Simulation summary

Task: estimate the HISS+SOC result for TaVB4 (P6/mmm) (2/2 superlattice).
Answer: D(E) averaged from about 0.4 eV below to about 0.4 eV above EF 0.276 states/eV per atom

Task: estimate the HSE06 result for LaLuAg2Cu2Zn6 (Imm2).
Answer: D(E) averaged from about 0.4 eV below to about 0.4 eV above EF 0.397 states/eV per atom and alloy formation enthalpy from the P-6m2 parent compounds LaAgCuZn3 and LuAgCuZn3 7.418 meV per atom

Q: What does PBEsol give for BaZn2Bi2 (Fmmm)?
A: The D(E) averaged from about 0.4 eV below to about 0.4 eV above EF is 0.270 states/eV per atom.

Task: estimate the r²SCAN result for Sc4BiSb3Te4 (I4mm).
Answer: D(E) averaged from about 0.4 eV below to about 0.4 eV above EF 0.471 states/eV per atom

Task: estimate the r²SCAN result for Mn2C (Pnnm).
Answer: D(E) averaged from about 0.4 eV below to about 0.4 eV above EF 0.434 states/eV per atom, spin polarisation near the Fermi level -16.89 %, highest zone-center phonon frequency of the computed cell 676.1 cm-1 and maximum local spin moment 2.684 μB

Task: estimate the PBEsol result for SnGe (Cm) (remark: doubtful: it relaxed to a cell whose proportions differ from the given one's by over 8%).
Answer: D(E) averaged from about 0.4 eV below to about 0.4 eV above EF 0.065 states/eV per atom

Q: What does HSE06 give for BAl5N4P2 (P3m1)?
A: The D(E) averaged from about 0.4 eV below to about 0.4 eV above EF is 0.027 states/eV per atom.

Task: estimate the AM05 result for ordered Mg0.75Zn0.25Ge2 (R-3m).
Answer: D(E) averaged from about 0.4 eV below to about 0.4 eV above EF 0.260 states/eV per atom

Task: estimate the optB88-vdW result for 1T-tungsten disulfide.
Answer: D(E) averaged from about 0.4 eV below to about 0.4 eV above EF 0.427 states/eV per atom

Task: estimate the HSE06 result for AuPdSn (Imm2) (remark: doubtful: it relaxed to a cell whose proportions differ from the given one's by over 8%).
Answer: D(E) averaged from about 0.4 eV below to about 0.4 eV above EF 0.327 states/eV per atom and highest zone-center phonon frequency of the computed cell 182.2 cm-1

Task: estimate the r²SCAN result for FeTi (R-3m).
Answer: D(E) averaged from about 0.4 eV below to about 0.4 eV above EF 0.288 states/eV per atom, polycrystalline shear modulus in the Voigt-Reuss-Hill approximation 114.4 GPa, Hill-averaged Young's modulus 289.6 GPa, highest zone-center phonon frequency of the computed cell 297.4 cm-1, Poisson's ratio (Voigt–Reuss–Hill average) 0.265 and polycrystalline P-wave velocity 7.266 km s⁻¹

Task: estimate the r2SCAN+D3(BJ)-ATM result for La2Sc3P4As (Imm2).
Answer: D(E) averaged from about 0.4 eV below to about 0.4 eV above EF 0.119 states/eV per atom and alloy formation enthalpy from the Immm parent compounds La5P4As and Sc5P4As 137.1 meV per atom

Task: estimate the PBEsol result for Hf2Zr4Ni3Ru3 (I4/mmm).
Answer: D(E) averaged from about 0.4 eV below to about 0.4 eV above EF 0.822 states/eV per atom, polycrystalline shear modulus in the Voigt-Reuss-Hill approximation 45.47 GPa, Hill-averaged Young's modulus 125.6 GPa, highest zone-center phonon frequency of the computed cell 212.1 cm-1, Poisson's ratio (Voigt–Reuss–Hill average) 0.381 and polycrystalline P-wave velocity 4.831 km s⁻¹

Task: estimate the optB88-vdW result for WSi2 (Fddd).
Answer: D(E) averaged from about 0.4 eV below to about 0.4 eV above EF 0.344 states/eV per atom

Q: What does r²SCAN give for MnFeNi4 (Pmmm)?
A: The D(E) averaged from about 0.4 eV below to about 0.4 eV above EF is 0.789 states/eV per atom, the spin polarisation near the Fermi level is -54.76 %, the highest zone-center phonon frequency of the computed cell is 334.9 cm-1 and the maximum local spin moment is 3.614 μB.

Q: What does PBEsol give for ordered Ta1.5Nb1.5C2 (Amm2)?
A: The D(E) averaged from about 0.4 eV below to about 0.4 eV above EF is 0.425 states/eV per atom, the polycrystalline shear modulus in the Voigt-Reuss-Hill approximation is 157.0 GPa, the Hill-averaged Young's modulus is 399.1 GPa, the highest zone-center phonon frequency of the computed cell is 560.9 cm-1, the alloy formation enthalpy from the P4/mbm parent compounds Nb3C2 and Ta3C2 is -1.761 meV per atom and the Poisson's ratio (Voigt–Reuss–Hill average) is 0.271.